First-principles data

Task: estimate the GGA-PBEsol result for S_Al at the Σ3 (111)[1-10] STGB in CsCl-type IrAl (solute coverage of one atom per 0.62 nm²) (remark: not checked against measurements; the fracture surfaces are metastable).
Answer: Rice-Wang change in work of separation per solute atom, solute at its most stable site on either fracture surface (negative if embrittling) -2.91 eV

Q: What does LDA give for polar o-Hf0.25Zr0.75O2 with 6.25% of the cations replaced by Ce (fully relaxed Zr23Hf7Ce2O64 supercell, one special quasi-random structure) (remark: not checked against measurements)?
A: The average ion-clamped dielectric constant ε∞ is 5.58.

Q: What does B2GP-PLYP-D3(BJ)//ωB97X-D3(BJ) give for the gas-phase dissociative ionization e⁻ + GeCl2(OEt) → GeCl2⁺ + OEt + 2 e⁻ (remark: not checked against measurements; a structure keeps a stray imaginary mode)?
A: The thermodynamic energy threshold E_thr at 0 K is 11.85 eV.

Task: estimate the r2SCAN molecular dynamics result for one impact of a neutral 6.8 eV Xe atom on bare Pt(111) (incident at 45° from the normal, on a line that passes 1.08 Å from Pt at the top and 1.87 Å from Pt at the top, slab at 0 K, depths below the host's highest atom, negative above it) (remark: one trajectory, not a mean).
Answer: nearest-neighbor distance of the projectile at t = 1.3 fs 4.46 Å, nearest-neighbor distance of the projectile at t = 24 fs 3.86 Å, nearest-neighbor distance of the projectile at t = 44.4 fs 3.35 Å, nearest-neighbor distance of the projectile at t = 64.8 fs 2.89 Å, nearest-neighbor distance of the projectile at t = 85.7 fs 2.55 Å and nearest-neighbor distance of the projectile at t = 108.3 fs 2.44 Å

Q: What does ωB97M-V//ωB97X-D3(BJ) give for the gas-phase dissociative ionization e⁻ + PtBr(CO)2 → Pt(CO)2⁺ + Br + 2 e⁻ (remark: not checked against measurements)?
A: The thermodynamic energy threshold E_thr at 0 K is 10.32 eV.

Q: What does CCSD(T)//ωB97X-D3(BJ) give for the gas-phase dissociative electron attachment e⁻ + PhSH → Ph + SH⁻ (parent molecule: benzenethiol) (remark: not checked against measurements)?
A: The thermodynamic energy threshold E_thr at 0 K is 1.46 eV.

Task: estimate the transition-state theory on ωB97M-V result for the gas-phase reaction NbH5 + NH3 → NbH4(NH2) + H2 (remark: not checked against measurements; the reactants first form a complex; the barrier from the reactants' complex may be much higher).
Answer: log10 of the pseudo-first-order rate constant in s⁻¹ at 100 Pa of co-reactant and 200 °C 7.0, log10 of the pseudo-first-order rate constant in s⁻¹ at 100 Pa of co-reactant and 300 °C 6.3 and log10 of the pseudo-first-order rate constant in s⁻¹ at 100 Pa of co-reactant and 400 °C 5.8

Q: What does optB88-vdW//r2SCAN+rVV10 give for the reaction RuCp2 → C10H9Ru* + H* (by C-H scission, on the surface's metal atoms; RuCp2 = bis(cyclopentadienyl)ruthenium) at a full inhibitor layer of acetic acid (bound by AcOH → C2H3O2* + ½ H2; 5.6 per nm²) on bare TiN(100) (1.78 nm² cell) (remark: not checked against measurements; from a constrained structure, not a true saddle)?
A: The energy of the transition state with respect to the separated reactants is 4.33 eV, the ETS − EIS, with the adsorbed state as initial state (IS) is 4.95 eV and the ΔETS = ETS(with inhibitor) − ETS(without inhibitor), best site on each surface is 3.65 eV.

Task: estimate the LAK on r2SCAN geometries result for an O atom (bonded to 1 In, 1 Ga and 1 Zn; 1.90 Å from the defect) at interstitial H (charge -1; as a hydroxyl; nearest metals Ga at 2.3 Å, Ga at 2.4 Å, Zn at 2.4 Å, In at 2.6 Å and Zn at 2.7 Å) in amorphous InGaZnO4 (remark: such values missed their lab check; a learned potential made the glass; it may ionize in a larger cell; metals trap two of the electrons, and in HSE06 such forms are almost never as stable as charge +1; includes a lasting rearrangement of the glass).
Answer: ¹⁷O quadrupolar coupling constant C_Q 4.14 MHz

Q: What does HSE06 (relaxed in HSE06) give for O_i in a-In-Ga-Zn-O (In:Ga:Zn = 1:3:2) (site forming a peroxide in charge state 0, one O bonded to Ga (1.92 Å) and Zn (2.12 Å), the other to Ga (1.89 Å) and Zn (2.00 Å)) (remark: a learned potential made the glass; not checked against measurements, and a related check on crystals missed; one site in one model)?
A: The charge-state transition level (0/−1) under the CBM is 0.73 eV, the charge-state transition level (−1/−2) under the CBM is 1.50 eV, the charge-state transition level (0/−2) referenced to the VBM is 1.74 eV, the charge-state transition level (0/−1) referenced to the VBM is 2.12 eV and the charge-state transition level (−1/−2) referenced to the VBM is 1.36 eV.

Q: What does PBEsol ΔSCF on HSE06 geometries give for the mean line of the regular Ga atoms inside the In0.5Ga0.5As in a stack of Al2O3 on arsenic-terminated (001) In0.5Ga0.5As (remark: one small model of the interface; the alloy is an ordered stand-in)?
A: The Ga 2p ΔBE, solid (vs. In0.5Ga0.5As VBM) minus GaCl3 gas (vs. vacuum level) is -9.07 eV.

Q: What does ωB97X-D3(BJ) give for gaseous Co(EtCp)H (name: (ethylcyclopentadienyl)hydridocobalt)?
A: The zero point energy (ZPE) is 3.996 eV.

Task: estimate the r2SCAN on HSE06 geometries result for a copper dopant on a silicon site in 4H-SiC (4H polytype, charge +1, spin 1, on the hexagonal site of Si, about C1 symmetry, nucleus: Si with 4 C at 1.86 to 1.89 Å, 1.86 Å from the atom with the most spin).
Answer: net unpaired spin inside the atomic Voronoi polyhedron 0.009 electrons

Task: estimate the transition-state theory on r2SCAN+rVV10 result for the reaction Ge-S + HF → Ge-F + H-S of one molecule with one Ge-S bond in non-crystalline GeS2 (representative scissile bond of 2.26 Å, attacked Ge center 4-fold coordinated by S, departing S 2-fold by Ge with a bond angle of 82°) (remark: not checked against measurements; a learned potential made the glass; may be several orders of magnitude too high; no tunnelling or back reaction).
Answer: log₁₀ of the elementary-step rate constant in s⁻¹ once the molecule has reached the bond, at 25 °C -2.5 and reaction rate per bond at 25 °C in equilibrium with a gas reservoir at 1 bar (log10 of the value in s⁻¹) -9.9

Q: What does r²SCAN give for a Ga atom (bonded to 4 O; 3.93 Å from the defect) at an O vacancy holding one H (charge -1; as H on metal; the missing O was bonded to 4 Ga; nearest metals Ga at 1.9 Å, Ga at 2.1 Å, Ga at 2.2 Å, Ga at 2.3 Å and Ga at 3.2 Å) in amorphous Ga2O3 (a-Ga2O3) (remark: not checked against measurements; a learned potential made the glass; metals trap two of the electrons, and in HSE06 such forms are almost never as stable as charge +1; without the cell's charged background, about 0.2 eV higher per unit of positive charge; with the core hole its sign may differ)?
A: The initial-state Ga 1s binding energy relative to the average for gallium in the defect-free film is -0.29 eV and the initial-state Ga 1s core-level binding energy shift relative to the same atom in the defect-free structure is 0.15 eV.

Task: estimate the LAK + Landauer transport result for W at the Σ11 (113)[1-10] STGB in fcc Ir (on Ir sites, solute coverage 8.16 atoms/nm²) (remark: the same calculation in r2SCAN missed its lab check on pure metals' clean boundaries; may not be converged).
Answer: added area-specific resistance vs. the undoped boundary 0.622 fΩ m², RA product 0.920 fΩ m², average electron reflection coefficient 64.8 % and area-normalized Landauer conductance 0.7045 ×10¹⁵ S/m²

Task: estimate the rev-vdW-DF2 result for the reaction MoCp2* + H* → Mo(Cp)* + CpH* on Si-terminated tetragonal MoSi2(112) (remark: this method missed its lab check; the surface itself rearranges; the saddle is only one stage's, and another may be higher; DFT didn't follow the whole path).
Answer: activation energy relative to the separately adsorbed reactants 1.23 eV

Task: estimate the r²SCAN result for an O atom (bonded to 3 In and 1 Zn; 3.29 Å from the defect) at interstitial H (charge -1; as a hydroxyl; nearest metals Zn at 2.5 Å, Zn at 2.6 Å, Zn at 2.7 Å, In at 2.8 Å and Zn at 3.0 Å) in amorphous In-Zn mixed oxide with a molar In-to-Zn ratio of 1:1 (remark: such values missed their lab check; a learned potential made the glass; it may ionize in a larger cell; metals trap two of the electrons, and in HSE06 such forms are almost never as stable as charge +1; includes a lasting rearrangement of the glass).
Answer: ¹⁷O quadrupolar coupling constant C_Q -1.07 MHz and quadrupolar asymmetry 0.73

Q: What does harmonic transition-state theory on r2SCAN+rVV10//rev-vdW-DF2 give for CH3OH(ads) → CH3O(ads) + H(ads) on Mo(110) at a F precoverage of 7.1 nm⁻² (surface cell area 1.12 nm²) (remark: the same calculation in rev-vdW-DF2 missed its lab check on clean surfaces' barriers; the barrier may be too high, as the path starts above the reactants' lowest state; the layer rearranges into a higher form than its reference, and a lower one may exist)?
A: The lg(k_fwd/s⁻¹) at 200 °C is 8.6, the lg(k_fwd/s⁻¹) at 300 °C is 9.5, the lg(k_fwd/s⁻¹) at 400 °C is 10.1 and the log10 kb (s⁻¹ per site, unit coverages) at 300 °C is -2.5.

Q: What does r2SCAN-D4//ωB97X-D3(BJ) give for the gas-phase abstraction AlF3 + H → AlF2 + HF?
A: The ΔH_rxn at 298 K is 77.2 kJ mol⁻¹.

Task: estimate the r2SCAN+rVV10 result for a C atom (bonded to 3 C and Pt) of intact adsorbed Pt(MeCp)Me3 on clean α-Al2O3(0001) slab (surface coverage 0.73 nm⁻²).
Answer: shortest C–C bond length 1.41 Å, largest bonded C–C distance 1.49 Å, C–Pt bond length 2.37 Å and height relative to the topmost heavy atom of the surface before adsorption 2.8 Å

Q: What does r²SCAN give for scandium at an interstitial site in Si (most favourable atomic arrangement for each defect charge) (remark: one charge would lose its carrier to a band)?
A: The charge-state transition level (+3/+2) referenced to the VBM is -0.09 eV, the dε(+3/+2)/dP, referenced to the VBM is -12 meV/GPa and the pressure derivative of the (+3/+2) level depth below the conduction-band minimum is -6 meV/GPa.

Task: estimate the LAK on r2SCAN geometries result for a Ga atom (bonded to 4 O; to 5 O without the defect; 2.32 Å from the defect) at an O vacancy holding two H (charge +2; as one H on metal and a hydroxyl; the missing O was bonded to 2 Ga and 2 Zn; nearest metals Ga at 1.8 Å, Zn at 2.2 Å, Ga at 2.3 Å, Zn at 2.5 Å and Ga at 3.2 Å) in amorphous Ga-Zn mixed oxide with a molar Ga-to-Zn ratio of 5:1 (remark: such values missed their lab check; a learned potential made the glass).
Answer: ⁷¹Ga QCC (C_Q) 26.5 MHz

Task: estimate the GGA-PBEsol result for Sr-site-substituted SrTiO3 in the perovskite structure (1 Ba per 8 f.u.) (stress-free, space group R3, pseudocubic axes a ≤ b ≤ c) (remark: the same calculation in r2SCAN+rVV10 missed its lab check; functionals disagree on how polar it is; the cell is polar, so this may be a frozen ferroelectric's response; its symmetry isn't settled; omits the quantum motion that keeps real SrTiO3 non-polar).
Answer: soft TO mode frequency for E ∥ a 28 1/cm, soft-mode frequency along the b axis 28 1/cm, c-axis soft-mode frequency 28 1/cm, proportion of the ionic dielectric response along a arising from the soft phonon 0.15, relative contribution of the soft mode to the lattice dielectric constant along b 0.15 and soft-mode fraction of the ionic dielectric constant along c 0.15